Calculated properties

| crystal | space group | method | result |
|---|---|---|---|
| Cu2Pt3 | R-3m, No. 166 | r2SCAN meta-GGA | principal component of the electric field gradient at the copper site -2.08 ×10²¹ V/m²; EFG asymmetry parameter η at the Cu site 0.00; magnitude of CQ(Cu) 11.0 MHz; highest ν_NQR(Cu) 5.52 MHz |
| CuGe2La2Pt | P-6m2, No. 187 | r2SCAN meta-GGA | ωp 3.04 eV; root-mean-square Fermi velocity 4.19 ×10⁵ m/s; λ × ρ0 26.0 ×10⁻¹⁶ Ω m²; lowest plasma frequency ωp 0.89 eV; largest principal plasma frequency 3.67 eV; ρλ product along the best axis 18.3 ×10⁻¹⁶ Ω m² |
| CRh3Tb | Pm-3m, No. 221 | r2SCAN meta-GGA | C_abs/V of a small sphere in water (400–700 nm) 10 μm²/μm³; C_abs/V of a small sphere in water (700–1350 nm) 3.6 μm²/μm³ |
| C15H23NO | C2 | r2SCAN+rVV10 | mean C Bader volume 9.5 Å^3; mean H Bader volume 6.7 Å^3; mean O Bader volume 16.1 Å^3; mean N Bader volume 11.7 Å^3 |